crystal & symmetry & case & theory & remark & result \\
\hline
monoclinic HfO2 & P21/c & vanadium (V, which isn't a vacancy) on Hf's site, charge -2, spin 3/2, about C1 symmetry, nucleus: Hf with 7 O at 2.01 to 2.27 Å, 3.11 Å from the atom with the most spin & DD-PBE0 on HSE06 geometries & hardly checked against measurements for such a metal; the isotropic part lacks core polarization & isotropic hyperfine coupling constant of ¹⁷⁷Hf 3.64 MHz; ¹⁷⁷Hf anisotropic hyperfine parameter b (A∥ = a + 2b) 0.09 MHz \\
CoSi2 & Fm-3m & randomly placed Sn atoms on Si sites, 5.8 per 100 lattice sites, or 9% of the Si sites & LDA on PBEsol geometries & - & g(E$_{F}$), electronic density of states per atom at the Fermi level 0.34 states/(eV atom) \\
CaTiO$_{3}$/CaHfO$_{3}$ superlattice (perovskite structure, (001) orientation) & - & bilayer period of 1 + 1 cation planes, mechanically free, symmetry P21 & DD-PBE0 on r2SCAN+rVV10 geometries & not checked against measurements & calculated E$_{gap}$ 4.4 eV \\
EtSH adsorbed on TiN(111), with a full layer of F in the places of the next N & - & molecularly adsorbed at 1.08 per nm² & r2SCAN+rVV10 & not checked against measurements; an idealized termination & E$_{ad}$ (negative values indicate attraction to the surface) -0.30 eV \\
alpha-quartz silica & - & nearest-neighbor Hf$_\text{Si}$–C$_\text{Si}$ pair, charge +1, spin 1/2, about C1 symmetry, nucleus: Si with 4 O at 1.59 to 1.68 Å, 1.68 Å from the atom with the most spin & HSE06 & the isotropic part lacks core polarization & ²⁹Si isotropic hyperfine coupling constant 37.7 MHz; silicon-29 dipolar hyperfine coupling constant (A∥ − A$_{iso}$)/2 -0.93 MHz \\
O/Ru(0001) at θ = 1/4 ML, hcp hollow sites, (2×2) & - & band of the symmetric C-H stretch of CH3 bonded to Al (one mode per cell) at the reacting site after the step AlMe3 → AlMe2* + Me*, cell area 1.0 nm² & r2SCAN+rVV10 & such values missed their lab check in r2SCAN+rVV10; the product may have lower forms & vibrational frequency in the harmonic approximation 3001 cm-1; anharmonic vibrational frequency in the Morse approximation 2873 cm-1; harmonic frequency ω of the deuterated analog (D for H) 2155 cm-1 \\
a free-standing (001) film of 6 cation layers cut from monoclinic (P21/c) ZrO2 & - & 2×1 cell, bare, doped with 2 In for Zr and 1 O vacancy per 54 Å² cell, dopants in the outermost cation layer & one-shot HSE06 on r2SCAN+rVV10 orbitals and geometries & not checked against measurements; the k-mesh can miss a band edge & E$_{vac}$ − E$_{VBM}$ at the surface closest to the dopants 8.28 eV; ionization energy at the surface far from the dopants 8.82 eV; electron affinity of the surface near the dopants 3.91 eV; electron affinity of the far surface 4.46 eV; calculated E$_{gap}$ (counting any surface states) 4.4 eV \\
hydroxylated wurtzite ZnO(0001) surface with 5.6 OH per nm² in bridge sites & - & C atom (in C4H13N2Si; bonded to 3 H and N; one of 4 alike) of the adsorbed product of the step O-H* + SiH(NMe2)3 → O-SiH(NMe2)2* + HNMe2, surface concentration Γ = 0.92 nm⁻² & r2SCAN on r2SCAN+rVV10 geometries & the slab has an unscreened polarization field; the product may have lower forms & ground-state QTAIM charge of C 0.33 e; QTAIM charge of C in the presence of the core hole, including the hole's charge -0.77 e; screening electrons gained by the adsorbate with the core hole (Bader count, which overstates charge transfer) 0.11; CLS_max − CLS_min for C 1s over like atoms (initial state) 0.10 eV \\
m-zirconia & - & nearest-neighbor Hf$_\text{Zr}$–Ge$_\text{Zr}$ pair, charge +1, spin 1/2, about C1 symmetry, nucleus: O with 1 Ge at 1.89 Å and 2 Zr at 2.14 to 2.28 Å, 2.63 Å from the atom with the most spin & PBEsol on HSE06 geometries & - & isotropic hyperfine parameter a for ¹⁷O -2.31 MHz; electron–nuclear dipolar coupling constant T for ¹⁷O (A∥ = A$_{iso}$ + 2T) -9.40 MHz; ¹⁷O C$_{Q}$ -4.85 MHz; N↑ − N↓ in the atom's Voronoi cell 0.059 electrons \\
the reaction Al(CH3)2Cl* → Al(CH3)Cl* + CH3* on Al/Sc-terminated Al3Sc(111) precovered with 2.5 acac per nm² & - & 2.03 nm² cell, acac: acetylacetonate & rev-vdW-DF2 & this method missed its lab check on clean surfaces' barriers; the barrier may be too high, as the path starts above the reactants' lowest state & forward barrier E$_{a}$,fwd, referenced to the adsorbed reactant 1.15 eV; TS energy vs. gas-phase reactant -0.18 eV \\
Al$_{3}$Hf & I4/mmm, No. 139 & unsupported nanowire of diameter 0.63 nm with its axis along [001], made, D0₂₂ phase, 16 atoms per 1D cell, Al$_{12}$Hf$_{4}$, 300 K, j ∥ wire axis & PBEsol on rescaled r2SCAN geometries & not checked against measurements; partly reconstructed from the ideal cut & G$_{ball}$ (ΔE$_{F}$ = -0.2 eV) 1.40 G₀; G$_{ball}$ (ΔE$_{F}$ = -0.1 eV) 1.28 G₀; G$_{ball}$ (ΔE$_{F}$ = +0.1 eV) 1.07 G₀; G$_{ball}$ (ΔE$_{F}$ = +0.2 eV) 1.18 G₀ \\
V atom dissolved interstitially in amorphous Cu$_{50}$Zr$_{50}$ & - & largest interstitial voids as initial sites, relaxed, arithmetic mean over sites & RPBE on r2SCAN geometries & not checked against measurements; a learned potential made the glass & solution energy with bulk vanadium as the reference state 0.83 eV; solution energy at the transition state of the lowest-barrier hop (bulk V reference) 1.46 eV \\
Cl-covered Cu(111) (9.1 Cl nm⁻², added to the bare surface) & - & one impact of a neutral 50 eV Ar atom, impinging along the normal, aimed 0.1 Å from the highest Cu, with the line 1.83 Å from an Cl atom 1.6 Å over the top and 1.97 Å from an Cl atom 1.6 Å over the top, surface at 0 K & RPBE molecular dynamics & not checked against measurements; one trajectory, not a mean & maximum depth d$_{max}$ of Ar below the topmost host atom (negative above it) -1.11 Å; largest recoil energy over all atoms of the slab 32.47 eV \\
beta-gallium oxide & - & nearest-neighbor V$_\text{Ga}$–S$_\text{O}$ pair, charge 0, spin 1/2, on the Ga site with 4 O at a mean 1.84 Å and the O site with 3 Ga at a mean 1.87 Å, about C1 symmetry, nucleus: Ga with 6 O at 1.93 to 2.05 Å, 3.08 Å from the atom with the most spin & HSE06 & a lower, rearranged state exists; the isotropic part lacks core polarization & smallest-magnitude principal value of the ⁶⁹Ga hyperfine tensor 34.7 MHz; ⁶⁹Ga A-tensor eigenvalue of intermediate magnitude 34.8 MHz; principal value of A(⁶⁹Ga) with the greatest magnitude 41.6 MHz \\
Hf$_{0.25}$Zr$_{0.75}$O$_{2}$:Ge (Pca2₁, Ge on 3.12% of cation sites) & - & unstressed, a single quasi-random Zr$_{24}$Hf$_{7}$GeO$_{64}$ supercell, uniform P reversal in which polar and spacer layers trade places & r2SCAN & not checked against measurements & energy of the polarization-reversed state with respect to the starting state, for a fixed dopant arrangement 0.5 meV per formula unit; P$_{s}$ = ΔP/2 along the c axis 46.9 μC/cm² \\
V_Ga close to the coherent Al$_{0.5}$Ga$_{0.5}$N/GaN(0001) heterointerface, Al$_{0.5}$Ga$_{0.5}$N strained to GaN & - & 4.1 Å into Al$_{0.5}$Ga$_{0.5}$N from interface 1, Ga-face (0001) GaN against Al$_{0.5}$Ga$_{0.5}$N, site bonded to 4 N & TASK & one site in one model; the defect moves or rebonds away from this site; a broken-symmetry spin state; the same calculation in HSE06 missed its lab check & effective U for charge state +2 -1.06 eV; effective U for charge state +1 0.60 eV \\